B3LYP-D4/C-PCM predicts that the second transition state in the aqueous cleavage of the Ga-O bond of Ga(OH)2(H2O)-OGa(OH)2(H2O) (a cluster model of Ga2O3) by acetic acid (3 further explicit waters, etchant at 1 mol/L, a path on which the metal first binds the new group; at this point: Ga-O breaks) has a Ga-O distance (bond to the leaving group) of 2.916 Å and a magnitude of the imaginary frequency of 80 cm-1.
r2SCAN ΔSCF on r2SCAN+rVV10 geometries gives an F atom (in F3Mo; bonded to Mo; accepting an H bond from O; one of 3 alike) of the adsorbed product of the step O-H* + (O)2MoF4* → (O)3MoF3* + HF (earlier: MoF6 binds at O-H and loses F as HF, then the grafted group loses F as HF to another O-H) on hydroxylated α-Al₂O₃(0001) slab carrying 15.3 bridging OH groups per square nanometer of surface (adsorbed at a surface density of 0.73 × 10¹⁴ per cm²) (remark: its lab check passed, but had no case like this; the product may have lower forms) a core-level F 1s binding energy (from the vacuum level of the adsorbate-free surface, calibrated to one measured line) of 688.21 eV.
r2SCAN+rVV10 predicts that a free-standing (100) slab of nonpolar orthorhombic (Pbcn) Hf₀.₅Zr₀.₅O₂ with 2 cation layers (Miller indices referred to a 4.9 × 5.7 × 5.2 Å cell, alternating Hf and Zr planes, clean surface) (remark: not checked against measurements) has an energy of the crystal that it was cut from relative to the bulk monoclinic (P21/c) phase of 131.9 meV per cation.
ωB97M-V/SMD//B3LYP-D4 gives the first TS of Si-N bond scission by H₂SO₄ in aqueous solution (Si(OH)₃-N(SiH₃)₂ cluster model of silicon nitride) (3 further explicit waters, etchant at 1 mol/L, its parts already together, associative path; at this point: Si-O forms and H transfer) a Si-N Wiberg bond order (bond to the leaving group) of 0.52, an intrinsic atomic orbital charge on the central Si of 1.85 e, an intrinsic atomic orbital charge on the leaving N of -1.11 e and a Si-O Wiberg bond order (forming bond) of 0.24.
rev-vdW-DF2 predicts that Ni substituting for one Rh atom at a depth of 2.3 Å in Al/Rh-terminated RhAl(110) has a height of Ni above the clean surface's top atoms of -2.27 Å, a displacement of Ni from the lattice site of 0.01 Å, a distance from Ni to the nearest Al of 2.52 Å, a distance from Ni to the nearest Rh of 2.92 Å, a Bader charge of Ni of -0.92 e and a largest displacement of a host atom of 0.04 Å.
one-shot HSE06 on r2SCAN+rVV10 orbitals and geometries predicts that an m-ZrO₂ (-111) slab in vacuum (P21/c, 5 cation layers) (clean film held at -1.5% biaxial lattice strain) (remark: not checked against measurements; the k-mesh can miss a band edge) has an electron affinity (from the bulk band edge, mean of both faces) of 2.67 eV.
r2SCAN with semicore states gives an In atom (bonded to 6 O at 2.12 to 2.25 Å) in a-InGaO (In:Ga = 3:1) (defect-free, melt-quenched sample 4) (remark: such values missed their lab check, which had only other elements; a learned potential made the glass) a quadrupole coupling C_Q of ¹¹⁵In of 189 MHz.
RPBE on rescaled r2SCAN geometries predicts that RuO2 (P42/mnm) (remark: run without spin, though r2SCAN would give the crystal moments) has a formation energy of -0.84 eV per atom. In experiments on RuO2 (P42/mnm), the formation enthalpy is -305 kJ/mol, or -1.054 eV/atom (tetragonal, 298 K).
PBEsol ΔSCF on r2SCAN+rVV10 geometries predicts that a surface Al atom (bonded to 6 Ru and 3 Al, and to Cl of the adsorbate; level with the adsorbate-free surface's top heavy atom; one of 2 alike) beside reacted Cl2 (split into 2 × Cl (on Al and Ru)) on clean RuAl(110) (adsorbed at a surface density of 1.00 × 10¹⁴ per cm²) (remark: its lab check passed, but had no case like this; other products may be lower) has a core-level Al 2p3/2 binding-energy shift (relative to the substrate's own line) of 0.68 eV.
r2SCAN-D4/SMD//B3LYP-D4 gives HCl-mediated W–O bond scission in the WO₃ model cluster WO₂(OH)-OWO₂OH in water (via initial addition of the incoming ligand to the metal, 1 M etchant as a preformed complex, 3 added explicit waters) (remark: this method missed its lab check; includes the metal's uptake of water; the metal may hold too few waters; forms with a further bridge, which can be much lower, were left out) a Gibbs energy of the reactant complex relative to the separated reactants (25 °C) of -20.4 kJ/mol, a Gibbs energy of the first transition state relative to the separated reactants (W-Cl forms, 25 °C) of -19.8 kJ/mol, a Gibbs energy of the first intermediate relative to the separated reactants (with the bond whole and a new group other than water on the metal, 25 °C) of -31.2 kJ/mol, a Gibbs energy of the second transition state relative to the separated reactants (H transfer, 25 °C) of 2.4 kJ/mol, a Gibbs energy of the second intermediate relative to the separated reactants (with the bond whole and a new group other than water on the metal, 25 °C) of -4.0 kJ/mol and a Gibbs energy of the product complex relative to the separated reactants (25 °C) of 7.5 kJ/mol.
HSE06 ΔSCF on r2SCAN geometries predicts that an O atom (neighbours Ga at 1.85 Å (which has 4 O), Ga at 1.85 Å (4 O), In at 2.15 Å (5 O)) in amorphous In-Ga-Zn-O (In:Ga:Zn = 2:2:1) (defect-free, melt-quenched sample 4) (remark: not checked against measurements; a learned potential made the glass) has a core-level O 1s binding-energy shift (relative to its element's mean in the defect-free film) of 0.39 eV.
CCSD(T)//ωB97X-D3(BJ) predicts that gaseous CHF2CHF (name: 1,2,2-trifluoroethyl radical) (remark: not checked against measurements) has a vertical ionization energy of 9.91 eV, a vertical electron affinity of 0.37 eV, an adiabatic electron affinity (the anion is in loosely held pieces) of 1.92 eV and an anion vertical detachment energy (the anion is in loosely held pieces) of 4.60 eV.
optB88-vdW//r2SCAN+rVV10 gives the reaction HfCp(NMe2)3 → Hf(C5H5)(NMe2)2* + NMe2* (HfCp(NMe2)3 = (cyclopentadienyl)tris(dimethylamido)hafnium) at a full inhibitor layer of methanesulfonic acid (bound by MeSO3H → CH3SO3* + ½ H2; 5.4 per nm²), less one molecule per cell, on bare Cu(111) (1.48 nm² cell) (remark: not checked against measurements; an unconfirmed saddle; the inhibitors move aside, over an unknown barrier; the reference layer relaxed to a lower form) a transition-state energy (relative to the separated reactants) of 0.57 eV, an activation barrier (from the adsorbed state) of 1.62 eV and a shift of the transition-state energy by the inhibitor (inhibited less uninhibited surface, each at its best site) of 0.96 eV.
B2GP-PLYP-D3(BJ)//ωB97X-D3(BJ) predicts that the gas-phase dissociation SiEtCl2 → SiEtCl + Cl (remark: not checked against measurements) has a bond dissociation energy at 0 K of 3.40 eV.
optB88-vdW//r2SCAN+rVV10 gives the reaction O-H* + Ru(dmpd)2 → O-Ru(dmpd)* + Hdmpd (Ru(dmpd)2 = bis(2,4-dimethylpentadienyl)ruthenium) at a full inhibitor layer of acetic acid (bound by AcOH + OH* → C2H3O2* + H2O; 0.7 per nm²) on methylated amorphous SiO2 (a model of SiOCH), with 2.8 Si-CH3 and 1.4 OH per nm² (1.45 nm² cell) (remark: not checked against measurements; a higher saddle may lie on the way; from a constrained structure, not a true saddle; one patch of a glass that a learned potential made; the slab may have a lower form; the true top may be higher) a transition-state energy (relative to the separated reactants) of 1.73 eV, an activation barrier (from the adsorbed state) of 2.57 eV and a shift of the transition-state energy by the inhibitor (inhibited less uninhibited surface, each at its best site) of 1.56 eV.
r2SCAN+rVV10 with PBEsol's Born charges and ε∞ predicts that a (110) superlattice of rutile TiO2 and GeO2 (1 and 3 cation planes in turn, stress-free, space group Pmmm, the ideal rutile cell's axes a ≤ b, single domain at 0 K and fixed strain) (remark: this method missed its lab check; functionals disagree on whether it's polar; undoped rutile TiO2 comes out much too soft) has a mean static permittivity of 75.6, a static permittivity normal to the layers of 18.4, a static permittivity along a of 22.4, a static permittivity along b of 22.4 and a static permittivity along c of 182.
PBEsol ΔSCF on r2SCAN+rVV10 geometries gives a surface Ni atom (bonded to 6 Al and 4 Ni; 0.2 Å below the surface's top heavy atom; one of 8 alike) of bare NiAl(110) (remark: its lab check passed, but had no case like this) a core-level Ni 2p3/2 binding energy (from the Fermi level, calibrated to one measured line) of 852.48 eV and a core-level Ni 2p3/2 binding-energy shift (relative to the substrate's own line) of -0.39 eV.
HISS predicts that a Si dangling bond (backed by two Si and one Ge, a model of the Pb1 centre) near the interface of SiO₂ on fully strained Si₀.₇₅Ge₀.₂₅(001) (a∥ = a_Si) (1.0 Å into the Si0.75Ge0.25 from interface 1, total charge 0, reaction: Si-H + HF → Si-F + H2) (remark: one path at one site in one model; the reactants have a lower arrangement; the products have a lower arrangement; not checked against measurements) has a reaction energy (final less initial state) of 0.06 eV.
ωB97X-D3(BJ) predicts that gaseous Ir(acac)⁺ (doublet, cation of: (acetylacetonato)iridium) has a zero-point energy of 3.106 eV.
r2SCAN+rVV10 gives Si(111) with one H on each top Si atom (A = 1.15 nm² per surface cell) a highest occupied level of the slab's upper half (relative to vacuum) of -4.92 eV and a lowest unoccupied level of the slab's upper half (relative to vacuum) of -3.63 eV.
harmonic transition-state theory on RPBE//rev-vdW-DF2 predicts that the step NH₃* + Cl* → NH₂* + HCl* on CoSi₂(111) with Si termination has a log10 of the backward rate constant in s⁻¹ (300 °C, per site at unit coverages) of 9.7.
LAK on r2SCAN geometries gives an In atom (bonded to 6 O; 2.57 Å from the defect) at interstitial H (charge -1; as a hydroxyl; nearest metals Zn at 2.2 Å, In at 2.6 Å, Zn at 2.9 Å, In at 3.1 Å and In at 3.1 Å) in a-InZnO (In:Zn = 2:1) (remark: such values missed their lab check, which had only other elements; a learned potential made the glass; the structure isn't a minimum in HSE06; it may ionize in a larger cell; metals trap two of the electrons, and in HSE06 such forms are almost never as stable as charge +1; includes a lasting rearrangement of the glass; the sign means little, as η is near 1) a quadrupole coupling C_Q of ¹¹⁵In of -151 MHz.
r2SCAN-D4//ωB97X-D3(BJ) predicts that the gas-phase EI fragmentation HfOBr + e⁻ → [HfBr]⁺ + O + 2e⁻ (remark: not checked against measurements) has a thermochemical threshold energy at 0 K of 14.69 eV.
ωB97M-V/C-PCM//B3LYP-D4 predicts that the aq. reaction forming Si(OH)₄ plus AlCl(OH)₂(H₂O) from HCl plus Si(OH)₃(OAl(OH)₂(H₂O)) (in pure water, 1 M undissociated molecules, continuum solvation only) (remark: checked against only a few measurements) has a Gibbs energy of reaction at 25 °C of -11.7 kJ/mol.